A Zn atom (bonded to 4 O at 1.90 to 2.02 Å) in InGaZnO4 with an amorphous structure (pristine structure from quench run 6) was studied in r²SCAN with semicore states (remark: such values missed their lab check; a learned potential made the glass), where its ⁶⁷Zn NQCC (C_Q) equals 27.0 MHz.